Simulation summary

Q: What does hybrid DFT (HSE06) give for Cd2InBiO6 [R3]?
A: The calculated direct band gap is 1.444 eV.

Task: estimate the TASK result for zinc-blende MgSe [F-43m].
Answer: calculated direct band gap 5.091 eV
As measured, it has a band gap of 4.05 eV (zinc blende, 300 K).

Q: What does HSEsol give for Ca2SbI [R-3m]?
A: The calculated direct band gap is 2.113 eV.

Task: estimate the DD-RSH-CAM result for AlBN2 [R3m] (15 GPa).
Answer: calculated direct band gap 6.128 eV

Task: estimate the r²SCAN+D3(BJ) result for Au2BrI [P-421m] (+1% uniaxial strain along [110], other dimensions held).
Answer: calculated direct band gap 1.913 eV

Task: estimate the hybrid DFT (HSE06) result for KSeO4 [P-1].
Answer: calculated direct band gap 5.733 eV

Task: estimate the DD-r²SCANH result for BaBiAsO6 [P312].
Answer: calculated direct band gap 4.345 eV

Q: What does RS-DDH give for NaZnIrH6 [F-43m]?
A: The calculated direct band gap is 5.035 eV.

Q: What does MGGAC give for AsNO [I212121] (at the lattice parameters of PNO)?
A: The calculated direct band gap is 4.337 eV.

Q: What does DD-PBE0 give for Y2Sc3In2N7 [R3m] (-3% biaxial strain in the (0001) plane)?
A: The calculated direct band gap is 1.754 eV.

Task: estimate the B1WC result for Ge2S3Se [Pm] (ε_biax = -2% in the (100) plane).
Answer: calculated direct band gap 1.001 eV

Task: estimate the rVV10 result for LiYCl4 [C2/m] (uniaxial [010] strain of -1%).
Answer: calculated direct band gap 3.612 eV

Task: estimate the HISS+SOC result for Sr2AlO3H [I4mm] (+3% equibiaxial strain in (110), other strain components zero).
Answer: calculated direct band gap 6.481 eV

Q: What does RS-DDH+SOC give for MgZn4S5 [I-4m2]?
A: The calculated direct band gap is 3.816 eV.

Task: estimate the PBE0 result for NaAlO2 [P63/mmc] (at the lattice parameters of AgAlO2).
Answer: calculated direct band gap 3.992 eV

Task: estimate the DFT (LDA) result for B4N2PAs [R3m] (uniaxial [0001] strain of -1.5%) (remark: doubtful: the gap is so narrow that the bands may be crossed or inverted).
Answer: calculated direct band gap 1.020 eV